MgTiNi (P4/nmm), (100) surface, 4.5 Å film by DFT (PBEsol) → density of states within about 0.2 eV of the Fermi level 1.231 states/eV per atom
Mg₄Te₃S (Amm2) by DFT (PBEsol) → electron effective mass 0.23 m_e
Bi₂Na₃K₃ (P3m1), (11-20) surface plane, 14.1 Å slab by hybrid DFT (HSE06) → calculated smallest direct gap 0.370 eV
wurtz-stannite Cu₂MgSiSe₄, point defect Au_Cu, substitution level 1/8 by hybrid DFT (HSE06) → lattice constant a 7.997 Å, lattice constant b 6.890 Å, lattice constant c 6.557 Å, mean distance from the doped site to its 4 nearest neighbours 2.686 Å, change in volume per atom 1.267 %